Computed values

formula & case & theory & remark & result \\
\hline
diamond cubic Si & substitutional sulfur atom, charge +1, 1 unpaired electron, no free-carrier scattering, 1e20 defects/cm³ & r2SCAN + T-matrix and Boltzmann transport & this method missed its lab check on dopants that give free carriers; leaves out scattering by the defect's spin or reorientation & reduction of the lattice thermal conductivity at 300 K 63 %; added thermal resistivity at 300 K 10 m K/kW \\
Pu2C3-type La2C3 & r2SCAN structure & r2SCAN + Boltzmann transport with a constant mean free path & this method missed its lab check; the bands' parts of the mean Hall coefficient nearly cancel, so unequal scattering could change even its sign & apparent carrier density from the size of the mean Hall coefficient at 295 K 1.99 ×10²² cm⁻³; Hall mobility at 295 K per nm of mean free path 0.687 cm²/(V s) \\
gas-phase ion-pair dissociation e⁻ + MoF6 → MoF5⁺ + F⁻ + e⁻ & - & ωB97M-V//ωB97X-D3(BJ) & not checked against measurements & thermochemical threshold energy at 0 K 10.44 eV \\
H3PO4-assisted hydrolysis of the Si–O bond in the SiO2 cluster model Si(OH)F2-OSiH3 in aqueous solution & 3 further explicit waters, etchant at 1 mol/L, associative path & PBE0-D3(BJ)/SMD//B3LYP-D4 & this method missed its lab check & Gibbs energy of the reactant complex relative to the separated reactants (25 °C) 9.2 kJ/mol; Gibbs energy of the first transition state relative to the separated reactants (Si-O forms, 25 °C) 40.2 kJ/mol; Gibbs energy of the first intermediate relative to the separated reactants (adduct, 25 °C) 32.8 kJ/mol; Gibbs energy of the second transition state relative to the separated reactants (H transfer, 25 °C) 38.2 kJ/mol; Gibbs energy of the second intermediate relative to the separated reactants (adduct, 25 °C) 34.4 kJ/mol; Gibbs energy of the third intermediate relative to the separated reactants (adduct, 25 °C) 38.3 kJ/mol \\